Simulation summary

With RPBE//rev-vdW-DF2, we obtain for the reaction Ru(hfac)2(CO)2* → Ru(CF3C(O)CC(CF3)O)(hfac)(CO)2* + H* on Ru(0001) precovered with 5.0 H per nm² (1.59 nm² cell, hfac: hexafluoroacetylacetonate) (remark: the search may have missed a lower arrangement of the layer) a ΔEa,app (covered − clean), with gas-phase reference states of 0.20 eV. Calculations on the reaction Si3H8* → SiH3SiH2* + SiH3* on Si-terminated MnP-type RhSi(011) (axes b < a < c) precovered with 10.1 F per nm² (in-plane cell area 1.58 nm²) with r²SCAN+rVV10//rev-vdW-DF2 (remark: the same calculation in rev-vdW-DF2 missed its lab check on clean surfaces' barriers; the layer has a lower arrangement that the search missed; the surface itself rearranges; counts from the reactant's rearranged layer; the top may be too high, as its layer is in a higher form than the reactant's; may include a further rebuilding of the surface; only an estimate, as no saddle converged; it binds differently on the clean surface; the clean surface's value is doubtful) yield a ΔEa,app (covered − clean), with gas-phase reference states of 0.80 eV. With r²SCAN+rVV10//rev-vdW-DF2, we obtain for Si2H6* dissociating to SiH3SiH2* + H* on Co/Si-terminated CoSi(100) at 0.6 iPr-dad/nm² (1.56 nm² cell, iPr-dad: 1,4-diisopropyl-1,4-diazabutadiene) (remark: the same calculation in rev-vdW-DF2 missed its lab check on clean surfaces' barriers; the slab's lower magnetic state isn't used; the clean surface's value is doubtful; the clean surface's cell may differ in width) a ΔEa,app (covered − clean), with gas-phase reference states of -0.01 eV. Calculations on the reaction MoH2Cp2* → MoH2(Cp)* + (Cp)* on Si-terminated tetragonal MoSi2(112) precovered with 7.3 H per nm² (1.65 nm² cell) with optB88-vdW//rev-vdW-DF2 (remark: the same calculation in rev-vdW-DF2 missed its lab check on clean surfaces' barriers; the surface itself rearranges; the layer rearranges into a higher form than its reference, and a lower one may exist; DFT didn't follow the whole path; the clean surface's value is doubtful) yield a ΔEa,app (covered − clean), with gas-phase reference states of 1.06 eV. Calculations on the reaction CH3CH2OH* → CH3CH2O* + H* on Mo(110) precovered with 1.7 C6H6 per nm² (1.75 nm² cell) with rev-vdW-DF2 (remark: this method missed its lab check on clean surfaces' barriers; the clean surface's cell may differ in width) yield a ΔEa,app (covered − clean), with gas-phase reference states of 0.05 eV. With r²SCAN+rVV10//rev-vdW-DF2, we obtain for the reaction Ir(cod)(Cp)* → Ir(Cp)* + cod* on Ir(111) precovered with 1.2 (Cp) per nm² (1.61 nm² cell, cod: 1,5-cyclooctadiene) (remark: the same calculation in rev-vdW-DF2 missed its lab check on clean surfaces' barriers; a stray imaginary mode, so a lower structure may lie near; DFT didn't follow the whole path; it binds differently on the clean surface; the clean surface's value is doubtful) a ΔEa,app (covered − clean), with gas-phase reference states of 0.62 eV. Calculations on the splitting of SiH3CH3* into CH3* and SiH3* on the silicon-terminated (10-12) face of TaSi2 already carrying 6.5 adsorbed iodine atoms per square nanometer (in-plane cell area 1.53 nm²) with RPBE//rev-vdW-DF2 (remark: the barrier may be far too high, as the path may not begin at the reactant's lowest pose; the surface itself rearranges; the search may have missed a lower arrangement of the layer; only an estimate, as no saddle converged; the clean surface's value is doubtful) yield a ΔEa,app (covered − clean), with gas-phase reference states of 1.96 eV. Calculations on acac ligand detachment from Rh(acac)3* to give Rh(acac)2* + acac* on Rh(211) with B preadsorbed at 11.2 × 10¹⁴ atoms/cm² (1.78 nm² cell, acac: acetylacetonate) with RPBE//rev-vdW-DF2 (remark: DFT didn't follow the whole path; the clean surface's value is doubtful) yield a ΔEa,app (covered − clean), with gas-phase reference states of 0.52 eV. Calculations on SiH3CH3* dissociation into SiH2CH3* and H* on Si-terminated NbSi2(10-12) with 16.3 preadsorbed F atoms per nm² (in-plane cell area 1.53 nm²) with rev-vdW-DF2 (remark: this method missed its lab check on clean surfaces' barriers; the layer has a lower arrangement that the search missed; the surface itself rearranges; the layer rearranges into a higher form than its reference, and a lower one may exist; may include a further rebuilding of the surface; it binds differently on the clean surface) yield a ΔEa,app (covered − clean), with gas-phase reference states of 2.06 eV. Calculations on the reaction Ru(acac)2(CO)2* → Ru(CH3C(O)CC(CH3)O)(acac)(CO)2* + H* on Al-terminated RuAl(100) precovered with 2.5 CH3 per nm² (1.61 nm² cell, acac: acetylacetonate) with optB88-vdW//rev-vdW-DF2 (remark: the same calculation in rev-vdW-DF2 missed its lab check on clean surfaces' barriers; the barrier may be far too high, as the path may not begin at the reactant's lowest pose; the clean surface was searched harder than the layer) yield a ΔEa,app (covered − clean), with gas-phase reference states of 0.13 eV. With RPBE//rev-vdW-DF2, we obtain for the reaction Cu(hfac)(vtms)* → Cu(CF3C(O)CC(CF3)O)(vtms)* + H* on Al-terminated θ-CuAl2(001) precovered with 1.6 hfac per nm² (1.83 nm² cell, hfac: hexafluoroacetylacetonate, vtms: vinyltrimethylsilane, SiC5H12) (remark: the surface itself rearranges; the layer rearranges into a higher form than its reference, and a lower one may exist; it binds differently on the clean surface) a ΔEa,app (covered − clean), with gas-phase reference states of 2.26 eV. With optB88-vdW//rev-vdW-DF2, we obtain for the reaction H2* → 2 H* on Si-terminated C54-TiSi2(111) precovered with 17.6 H per nm² (in-plane cell area 1.36 nm²) (remark: the same calculation in rev-vdW-DF2 missed its lab check on clean surfaces' barriers; the layer has a lower arrangement that the search missed; the barrier may be too high, as the path starts above the reactants' lowest state; the surface itself rearranges; the layer rearranges into a higher form than its reference, and a lower one may exist; the search may have missed a lower arrangement of the layer; may include a further rebuilding of the surface; DFT didn't follow the whole path; it binds differently on the clean surface) a ΔEa,app (covered − clean), with gas-phase reference states of 0.29 eV.